Computed values

Formula, Space group, Case, Method, Remark, Result, experiment
Al3Ga4NAs6, "R3m, #160", -, r2SCAN, -, formation energy -0.43 eV/atom, -
BaCaNi, P21/m, "+2% uniaxial strain along [100], other dimensions held", r2SCAN, -, "energy relative to the unstrained cell 0.767 meV/atom; uniaxial stress, positive in tension 0.331 GPa", -
double perovskite TaLa2LiO6, -, -, DD-r²SCANH, -, computed smallest direct gap 6.532 eV, -
IrLiSe2, "R-3m, #166", -, r2SCAN, -, volume 18.6 Å³/atom, -
Cs3FrBr4, "Cmmm, #65", -2.25% isotropic strain within the (010) plane, PBEsol, -, "energy relative to the unstrained cell 5.436 meV/atom; mean in-plane stress, positive in tension -0.880 GPa", -
Cs3RbLi2P2, Pm, +1.5% uniaxial strain along [100], HSEsol, -, computed smallest direct gap 1.511 eV, -
Ta, Im-3m, "+2% uniaxial strain along [001], other dimensions held", HISS+SOC, -, computed band gap 0.00 eV, "unstrained Ta (Im-3m): band gap = 0 eV (a metal, no gap)"
In2Ni4CaLa, "P-6m2, #187", -, HSE06, -, lowest optical phonon at the zone centre (negative if imaginary) 47.92 cm⁻¹, -
VSnHf2O8, "Cmm2, #35", -, revPBE0, -, largest spin moment on one atom 0.881 μB, -
Mg3ZnO4, P-43m, -, WC, -, volume 12.1 Å³/atom, -
HgCdC4N4S4, I-4, +3% uniaxial strain along [100], r2SCAN, -, volume 20.6 Å³/atom, -
Al2GaAs3, "C222, #21", -, LDA, -, volume 22.4 Å³/atom, -
Pd2LaCaAs2, "P-3m1, #164", -, SevenNet-0 (machine-learned potential), without LO-TO splitting, highest zone-center phonon 176 cm-1, -
AuMoZrHf, "F-43m, #216", -, PET-OMat-S (machine-learned potential), without LO-TO splitting, highest zone-center phonon 180 cm-1, -
CdPd7, "Fm-3m, #225", [110] axis strained uniaxially by +2.4%, HISS, doubtful, computed band gap 0.00 eV, -
Zn2Ni2WTi, "P-3m1, #164", -, MS0, -, density of states within about 0.2 eV of the Fermi level 0.399 states/eV per atom, -
In7As3Sb4, R3m, -, LDA, doubtful: it includes the strain energy of another functional's geometry, formation energy -0.11 eV/atom, -
GaAl2Co3, "P-3m1, #164", -, r2SCAN, -, bulk modulus 201 GPa, -
GeSi5, P3m1, -1.5% biaxial strain in the (0001) plane, PET-OMAD-S (machine-learned potential), -, volume 20.0 Å³/atom, -
Y2Si, I4/mcm, -, MACE-MPA-0 (machine-learned potential), without LO-TO splitting, highest zone-center phonon 180 cm-1, -
CsRbCa2Sb2, P4mm, -, r²SCAN+SOC, doubtful, hole mass (harmonic mean over directions) 1.350 m_e, -
Al2GaP2As, "P3m1, #156", [11-20] axis strained uniaxially by +2%, GFN1-xTB (tight binding), -, "energy relative to the unstrained cell 2.360 meV/atom; uniaxial stress, positive in tension 1.710 GPa", -
Ga4BAs5, "R3m, #160", [11-20] axis strained uniaxially by -0.5%, PBE0, -, computed band gap 1.29 eV, -
NiRh2Ti, "P4/mmm, #123", -, SevenNet-l3i5 (machine-learned potential), -, elastic constant C44 81.07 GPa; Poisson's ratio (Hill average) 0.355; longitudinal speed of sound in a polycrystal 5.639 km/s; transverse speed of sound in a polycrystal 2.675 km/s; elastic Debye temperature 374.2 K, -